Relaxed structures from a DFT study of the aqueous cleavage of the Zr-O bond of Zr(OH)3-OZr(OH)3 (a cluster model of ZrO2) by F⁻; no further explicit waters

They can include metastable forms and fragments. Learned potentials proposed many of the starting structures.

The reactants' complex (1 F, 6 H, 7 O and 2 Zr atoms, charge -1, singlet), relaxed in B3LYP-D4 in a continuum of water:
16
pbc="F F F"
O 0.839 -2.045 -0.81
Zr 1.116 -1.269 0.954
O 0.592 -2.538 2.421
O 3.042 -0.775 1.242
O 0.014 0.362 1.106
Zr -1.02 1.641 0.012
O -2.78 1.993 0.916
O -0.019 3.383 -0.061
O -1.266 0.891 -1.767
F -0.503 -1.276 -2.797
H 0.305 -1.761 -1.625
H 0.113 -3.371 2.3
H 3.704 -0.664 0.545
H -3.644 1.698 0.594
H 0.481 3.707 -0.824
H -0.973 0.024 -2.208

The products' complex (1 F, 6 H, 7 O and 2 Zr atoms, charge -1, singlet), relaxed in B3LYP-D4 in a continuum of water:
16
pbc="F F F"
O 3.011 0.666 -1.898
Zr 1.481 0.333 -0.934
O 1.052 -1.676 -0.981
O -0.099 1.37 -1.735
O 1.737 0.917 1.018
Zr -1.966 -0.44 1.24
O -0.545 0.353 2.351
O -2.292 0.811 -0.248
O -1.21 -2.079 0.446
F -3.607 -0.789 2.299
H -0.38 -2.045 -0.101
H 1.56 -2.351 -1.451
H -0.064 1.953 -2.506
H 2.542 1.295 1.398
H -1.555 1.082 -0.859
H 0.336 0.597 1.96

An intermediate (1 F, 6 H, 7 O and 2 Zr atoms, charge -1, singlet), relaxed in B3LYP-D4 in a continuum of water:
16
pbc="F F F"
O -1.589 -1.642 0.22
Zr -0.955 -0.61 1.797
O -0.064 -1.811 3.136
O -2.473 0.335 2.712
O 0.29 0.629 0.951
Zr 1.087 0.941 -0.866
O 0.378 2.459 -2.04
O 2.688 -0.192 -1.443
O -0.224 -0.402 -1.763
F 2.462 2.295 -0.198
H -1.176 -1.307 -0.621
H 0.774 -2.277 3.006
H -3.066 0.983 2.306
H -0.375 2.274 -2.62
H 2.517 -1.039 -1.879
H -0.273 -0.634 -2.699

An intermediate (1 F, 6 H, 7 O and 2 Zr atoms, charge -1, singlet), relaxed in B3LYP-D4 in a continuum of water:
16
pbc="F F F"
O 0.2 -3.332 -0.996
Zr -0.146 -1.366 -1.342
O 1.378 -0.544 -1.981
O -1.664 -1.178 -2.674
O -0.547 -0.311 0.446
Zr 0.314 1.536 1.347
O 0.375 0.577 3.118
O 1.745 1.333 -0.017
O -1.448 2.44 0.948
F 1.104 3.234 2.086
H 1.068 -3.754 -1.066
H -1.983 2.214 0.174
H -1.622 -0.649 -3.482
H 0.842 -0.257 3.267
H 1.701 0.686 -0.769
H -1.318 -0.63 0.942
